First-principles data

HSE predicts that N on O's site next to O on N's site in Si2N2O (Cmc21) (charge -1, spin 1/2, about C1 symmetry, nucleus: N with 3 Si at 1.73 to 1.74 Å, 2.69 Å from the atom with the most spin) (remark: this charge is never the stable one) has a p-orbital spin population in the atom's PAW sphere of 0.028 electrons.
HSE gives an Al–vacancy defect pair (Al_Hf–V_O) in polar orthorhombic hafnium(IV) oxide (Pca21) (charge +2, spin 1/2, on the O site with 4 Hf at a mean 2.18 Å, about C1 symmetry, nucleus: O with 3 Hf at 2.05 to 2.25 Å, 2.62 Å from the atom with the most spin) (remark: the electron may be partly the host's own) a p-orbital spin population in the atom's PAW sphere of 0.055 electrons.
HSE predicts that substitutional Re on the Ti site (Re_Ti) in tetragonal strontium titanium trioxide (charge +2, spin 1/2, about C1 symmetry, nucleus: O with 1 Re at 1.95 Å, 1 Ti at 2.02 Å and 2 Sr at 2.72 to 2.74 Å, 1.95 Å from the atom with the most spin) (remark: some of the distortion may be the host's own) has a p-orbital spin population in the atom's PAW sphere of 0.043 electrons.
HSE predicts that the Mo interstitial (Mo_i) in wurtzite gallium mononitride (P63mc) (charge +1, spin 1/2, about C3v symmetry, nucleus: N with 4 Ga at 1.92 to 2.20 Å and 1 Mo at 2.25 Å, 2.25 Å from the atom with the most spin, mean of 3 alike) has a p-orbital spin population in the atom's PAW sphere of 0.024 electrons.